Simulation summary

Compound	Symmetry	System	Theory	Result	measured
BaInIO6	P312	-	PBE	E_f -1.34 eV atom⁻¹	-
cubic hafnium dioxide	-	nonmagnetic calculation	r2SCAN+U	density 10.80 g/cm3	HfO2 (fluorite, Fm-3m): density 10.3 g/cm³ (high-temperature phase)
monoclinic Ca3BeSiN4	C2, no. 5	-	TASK	excess of the minimum direct energy gap over E_g (DFT, TASK functional) 0.01 eV	-
tetragonal ordered Cs0.5Rb0.5At	P4/mmm, no. 123	-	r²SCAN	density 5.32 g/cm3; decomposition energy (negative if stable) 13 meV per atom	-
hexagonal RbAcS2	P6_3/mmc, no. 194	-	HSE06	optical permittivity ε_opt 3.95; wavenumber of the lowest optical phonon at the Γ point 28 cm^-1; maximum phonon frequency ω_max at Γ (with NAC) 267 cm^-1	-
orthorhombic NbCoB2	Pnma, no. 62	-	r²SCAN	bulk modulus B 297 GPa	-
rhombohedral Li4Pt3O8	R-3m, no. 166	-	G0W0 with spin-orbit coupling	calculated energy band gap 3.39 eV	-
hexagonal LuCo2Be3	P6/mmm, no. 191	-	r²SCAN	V/N 11.6 Å³ per atom	-
tetragonal Cs2PdI2Cl4	I4/mmm, no. 139	-	r2SCAN+rVV10	density 4.43 g/cm3; decomposition energy (negative if stable) -28 meV per atom; cohesion energy 2.94 eV atom⁻¹	-
cubic scandium dodecaboride (ScB12)	Fm-3m, no. 225	-	r²SCAN	net magnetic moment μ 0.00 Bohr magnetons per atom	-
tetragonal K3AuCl2	I4/mmm, no. 139	-	HSE06	calculated smallest direct gap 3.57 eV	-
Mn2GeN3	Cmc21	-	r²SCAN	E_f -0.37 eV atom⁻¹	-
tetragonal YIr2Ga2	P4/nmm, no. 129	-	PBE	E_f -0.70 eV atom⁻¹	-
hexagonal trirubidium antimonide	-	-	HSEsol	calculated energy band gap 0.60 eV	Rb3Sb (cubic, Li3Bi type, Fm-3m): band gap 1.0 eV (p-type)
rhombohedral Li3Ni6BeB2	R-3m, no. 166	-	r²SCAN	bulk modulus B 105 GPa	-
orthorhombic EuTcH8	Amm2, no. 38	-	r²SCAN	density 4.79 g/cm3; decomposition energy (negative if stable) 83 meV per atom; cohesion energy 2.90 eV atom⁻¹; Fermi-level density of states 0.49 per eV per atom	-
monoclinic CuCl4	P2_1/c, no. 14	-	r2SCAN+rVV10	density 2.95 g/cm3; cohesion energy 2.40 eV atom⁻¹	-
monoclinic (C2H6O)(Cl2)	P2_1/m, no. 11	-	r2SCAN+D4	V/N 11.6 Å³ per atom	-
tetragonal RbMn2Cl2F5	I4/mmm, no. 139	-	r²SCAN	E_f -2.43 eV atom⁻¹	-
tetragonal Cs3AgC4	I-4m2, no. 119	-	PBEsol	E_f 0.40 eV atom⁻¹	-
tetragonal PbMg2F6	P4/mmm, no. 123	-	HSE06	calculated smallest direct gap 6.87 eV; density 4.93 g/cm3	-
CsHg4Cl5	Cm	-	r2SCAN+rVV10	E_f -1.02 eV atom⁻¹	-
hexagonal Mn3SbTe2	P6_3/mmc, no. 194	-	r²SCAN	density 6.31 g/cm3; cohesion energy 3.19 eV atom⁻¹; Fermi-level density of states 0.27 per eV per atom	-
c-boron monoarsenide	-	-	r²SCAN	bulk modulus B 141 GPa	bulk modulus 142 GPa (cubic, single crystal)